Computed values

Within a mean-field microkinetic model on optB88-vdW//rev-vdW-DF2 (worse than guessing on published processes), thermal ALD of Ru on Ru(0001) from Ru(CH2CHCHCH2)(CO)3, then O2, then H2 (doses: 10 Pa for 2 s then 100 Pa for 10 s then 100 Pa for 10 s, with 5 s purges) (remark: this model missed its lab check; the precursor already loosens a ligand as it lands; the model has no sink for the precursor's carbon, so any that stays limits growth; no sign that the precursor is stable) is found to have an upper temperature limit of the ALD window (scanned from 50 to 400 °C) of 400 °C.